DFT results

tetragonal CrLi2NaO4 (I-42m), (100) facet, 12.5 Å film
functional: DFT-PBEsol
density of states within about 0.2 eV of the Fermi level: 0.469 states/eV per atom
spin polarisation near the Fermi level: 99.99 %
largest spin moment on one atom: 0.927 μB

orthorhombic AuLa2 (Pnma), (001) facet, 18.8 Å film
functional: WC
density of states within about 0.2 eV of the Fermi level: 1.086 states/eV per atom

CaNiIn2 (Cmcm), (001) surface, 7.5 Å film
functional: DFT-r2SCAN
remark: doubtful
density of states within about 0.2 eV of the Fermi level: 0.629 states/eV per atom

Y3PdAg2 (P-3m1), (11-20) surface, 7.5 Å film
functional: HSEsol
density of states within about 0.2 eV of the Fermi level: 0.717 states/eV per atom